Simulation summary

With GGA-PBEsol, we obtain for Hf₃GeSi₂N₈ (space group Pm, #6) a V/N of 13.7 Å3/atom.
With r²SCAN, we obtain for Ni₂SbAsO₆ (space group Cmcm, #63) a largest local magnetic moment (spin contribution) of 1.680 Bohr magnetons.